Crystal; Symmetry; System; Functional; Result
hexagonal KZnP; P63/mmc, No. 194; -; DFT-PBEsol; "mean relative phonon linewidth at room temperature (BTE, PBEsol) 1.1 %; smallest principal value of the PBEsol BTE lattice thermal conductivity tensor at room temperature 2.24 W/m·K; lattice thermal conductivity anisotropy κ_max/κ_min at room temperature (PBEsol, BTE) 3.13; κ_L in the highest-conductivity direction (BTE, PBEsol, 300 K) 7.01 W/m·K; mean free path at which the normalised cumulative κ_ph reaches 0.5 at room temperature in PBEsol BTE calculations 18.3 nm; average lattice thermal conductivity of the isotopically pure crystal at room temperature (BTE, PBEsol) 5.63 W/m·K"
orthorhombic ThSe2; Pnma, No. 62; -; DFT-PBEsol; "mean relative phonon linewidth at room temperature (BTE, PBEsol) 2.2 %; κ_L along the lowest-κ_L direction (PBEsol, 300 K) 1.36 W/m·K; ratio of highest to lowest directional phonon thermal conductivity at room temperature calculated with PBEsol 1.4; κ_L in the highest-conductivity direction (BTE, PBEsol, 300 K) 1.85 W/m·K; mean free path at which the normalised cumulative κ_ph reaches 0.5 at room temperature in PBEsol BTE calculations 17.5 nm; average lattice thermal conductivity of the isotopically pure crystal at room temperature (BTE, PBEsol) 1.60 W/m·K"
trigonal CeGaSbO6; P312, No. 149; -; DFT-PBEsol; "mean relative phonon linewidth at room temperature (BTE, PBEsol) 1.6 %; κ_L along the lowest-κ_L direction (PBEsol, 300 K) 8.79 W/m·K; ratio of highest to lowest directional phonon thermal conductivity at room temperature calculated with PBEsol 1.1; κ_L in the highest-conductivity direction (BTE, PBEsol, 300 K) 9.76 W/m·K; mean free path at which the normalised cumulative κ_ph reaches 0.5 at room temperature in PBEsol BTE calculations 47.1 nm; average lattice thermal conductivity of the isotopically pure crystal at room temperature (BTE, PBEsol) 9.47 W/m·K"
alpha-Rh2O3; -; -; DFT-PBEsol; "mean relative phonon linewidth at room temperature (BTE, PBEsol) 0.4 %; κ_L along the lowest-κ_L direction (PBEsol, 300 K) 61.92 W/m·K; ratio of highest to lowest directional phonon thermal conductivity at room temperature calculated with PBEsol 1.0; κ_L in the highest-conductivity direction (BTE, PBEsol, 300 K) 63.64 W/m·K; mean free path at which the normalised cumulative κ_ph reaches 0.5 at room temperature in PBEsol BTE calculations 148.6 nm; average lattice thermal conductivity of the isotopically pure crystal at room temperature (BTE, PBEsol) 62.53 W/m·K"
cubic K2NaAlF6; Fm-3m, No. 225; temperature: 300; Boltzmann equation in PBEsol; mean relative phonon linewidth at room temperature (BTE, PBEsol) 13.7 %
cubic IrAsSe; P213, No. 198; -; DFT-PBEsol; "mean relative phonon linewidth at room temperature (BTE, PBEsol) 0.2 %; smallest principal value of the PBEsol BTE lattice thermal conductivity tensor at room temperature 28.22 W/m·K; lattice thermal conductivity anisotropy κ_max/κ_min at room temperature (PBEsol, BTE) 1.00; κ_L in the highest-conductivity direction (BTE, PBEsol, 300 K) 28.22 W/m·K; mean free path at which the normalised cumulative κ_ph reaches 0.5 at room temperature in PBEsol BTE calculations 168.6 nm; average lattice thermal conductivity of the isotopically pure crystal at room temperature (BTE, PBEsol) 29.08 W/m·K"
monoclinic Cs2Zn10P3Br13; Cm, No. 8; temperature: 300; Boltzmann equation in PBEsol; mean relative phonon linewidth at room temperature (BTE, PBEsol) 10.7 %